First-principles data

Task: estimate the r²SCAN+rVV10 result for SrK<sub>8</sub>Po<sub>6</sub> (I-42m).
Answer: calculated energy gap including spin-orbit interaction 0.00 eV

Task: estimate the r2SCAN meta-GGA result for SnGaPd (Pnma).
Answer: calculated energy gap including spin-orbit interaction 0.00 eV

Q: What does r2SCAN meta-GGA give for Y2Ta4Zn3C3 (C2/c)?
A: The calculated energy gap including spin-orbit interaction is 0.00 eV.

Q: What does r2SCAN meta-GGA give for IrMoNb<sub>2</sub> (P4/mmm)?
A: The calculated energy gap including spin-orbit interaction is 0.00 eV.

Q: What does r²SCAN+rVV10 give for Hg2BF4 (Cm)?
A: The calculated energy gap including spin-orbit interaction is 0.00 eV.

Q: What does r2SCAN meta-GGA give for BiRu<sub>2</sub>Y<sub>6</sub> (Immm)?
A: The calculated energy gap including spin-orbit interaction is 0.00 eV.

Q: What does r2SCAN meta-GGA give for AlAuTi (P6<sub>3</sub>/mmc)?
A: The calculated energy gap including spin-orbit interaction is 0.00 eV.

Q: What does HSE06 hybrid DFT give for BiAgCa (P-62m)?
A: The calculated energy gap including spin-orbit interaction is 0.05 eV.

Task: estimate the HSE06 hybrid DFT result for HfTl<sub>4</sub>Te<sub>4</sub> (R-3).
Answer: calculated energy gap including spin-orbit interaction 0.62 eV

Q: What does r2SCAN meta-GGA give for SnGaPt<sub>4</sub>Sc<sub>2</sub> (Amm2)?
A: The calculated energy gap including spin-orbit interaction is 0.00 eV.

Task: estimate the r2SCAN meta-GGA result for AuCu<sub>2</sub>Pd (Pmmn).
Answer: calculated energy gap including spin-orbit interaction 0.00 eV

Task: estimate the r2SCAN meta-GGA result for Pd<sub>8</sub>GeTe<sub>2</sub> (C2/m).
Answer: calculated energy gap including spin-orbit interaction 0.00 eV

Task: estimate the r²SCAN+rVV10 result for KTi3Bi5 (P6/mmm).
Answer: calculated energy gap including spin-orbit interaction 0.00 eV

Task: estimate the r²SCAN+rVV10 result for Sn<sub>4</sub>AsTe<sub>2</sub>S (P2/m).
Answer: calculated energy gap including spin-orbit interaction 0.00 eV

Q: What does r2SCAN meta-GGA give for Pt5TlP (P4/mmm)?
A: The calculated energy gap including spin-orbit interaction is 0.00 eV.

Task: estimate the r2SCAN meta-GGA result for SrPd2SbAs (I4/mmm).
Answer: calculated energy gap including spin-orbit interaction 0.00 eV

Q: What does r2SCAN meta-GGA give for Hf3Ti4As4 (Immm)?
A: The calculated energy gap including spin-orbit interaction is 0.00 eV.

Q: What does r2SCAN meta-GGA give for Ir<sub>4</sub>Er<sub>5</sub>Si<sub>10</sub> (P4/mbm) (remark: 4f levels left out)?
A: The calculated energy gap including spin-orbit interaction is 0.00 eV.

Task: estimate the r2SCAN meta-GGA result for HfNiRhZn (F-43m).
Answer: calculated energy gap including spin-orbit interaction 0.00 eV

Q: What does HSE06 hybrid DFT give for Y<sub>8</sub>GeTe<sub>3</sub>S<sub>3</sub> (R-3m)?
A: The calculated energy gap including spin-orbit interaction is 0.00 eV.

Q: What does HSE06 hybrid DFT give for Bi<sub>2</sub>Pd<sub>5</sub>Se<sub>2</sub> (C2/m)?
A: The calculated energy gap including spin-orbit interaction is 0.00 eV.

Q: What does HSE06 hybrid DFT give for ullmannite-type NiSbSe?
A: The calculated energy gap including spin-orbit interaction is 0.00 eV.

Task: estimate the r2SCAN meta-GGA result for CdBa<sub>3</sub>Te<sub>2</sub>O<sub>9</sub> (P-3m1).
Answer: calculated energy gap including spin-orbit interaction 0.00 eV

Task: estimate the r2SCAN meta-GGA result for SnInPt<sub>5</sub> (P4/mmm).
Answer: calculated energy gap including spin-orbit interaction 0.00 eV